Formula; Symmetry; System; Functional; Remark; ΔE_sub [eV]
AsCu3SSe3; #8; As-site Bi (Bi_As), 1/4 substitution; DFT (LDA); doubtful: it includes the strain energy of another functional's geometry; 0.1
VNi3Se4; P-43m; Cr substituting for Ni, 1 in 12; MACE-MPA-0 (machine-learned potential); -; 0.5
AlAu2Sc; #225; Al-site Pb (Pb_Al), 1/8 substitution; mBEEF; doubtful: it includes the strain energy of another functional's geometry; 1.2
La2YLuO6; P21/c; Ti substituting for Lu, 1 in 4; SevenNet-l3i5 (machine-learned potential); -; 2.1
L21 AlCo2Ta; -; Co-site Ga (Ga_Co), 1/16 substitution; OFR2; doubtful: it includes the strain energy of another functional's geometry; 1.5
PdPt2Zn4; #139; Zn-site Ag (Ag_Zn), 1/16 substitution; r2SCAN+SOC; doubtful: it includes the strain energy of another functional's geometry; 0.9
Ge2NiYZn; #119; Y-site Zr (Zr_Y), 1/5 substitution; DFT (r2SCAN); -; 1.2
AlAsGaSb; #160; Ga-site Zn (Zn_Ga) (next to 4 As), 1/8 substitution; r2SCAN+SOC; -; 0.4
benitoite-type BaO9Si4; -; Si-site Li (Li_Si) (6-fold site), 1/8 substitution; DFT (r2SCAN); -; 10.6
Sc4As3Te; Cmmm; Lu substituting for Sc (next to 5 As and 1 Te), 1 in 16; MACE-MPA-0 (machine-learned potential); -; -0.2
Be2F8K2Sr; #166; Be-site B (B_Be), 1/8 substitution; hybrid DFT (HSE06); doubtful: it includes the strain energy of another functional's geometry; 5.6
Mg2SiO4; P-3m1; Se substituting for Si, 1 in 6; PET-OMat-S (machine-learned potential); -; 7.6
Ga2Ru2Sc; #127; Ga-site Sn (Sn_Ga), 1/12 substitution; hybrid DFT (HSE06); -; 1.0
Ti5Si3; P63/mcm; Co substituting for Ti (15-fold site), 1 in 20; DFT-PBEsol; -; 1.5
Pb7S3Se4; #8; Se-site As (As_Se) (site 1 of 4), 1/12 substitution; hybrid DFT (HSE06); doubtful: it includes the strain energy of another functional's geometry; 1.9
Ba2Bi2O7; #74; Ba-site Cs (Cs_Ba) (site 2 of 2), 1/8 substitution; r2SCAN+SOC; -; 5.3